First-principles data

magnesium gallium nitride (Mg3Ga3N5) (space group R-3m); HSE06; average volume per atom: 11.8 A^3/atom
Zn2TiGe2O8 (space group Cmc21); r2SCAN; average volume per atom: 10.4 A^3/atom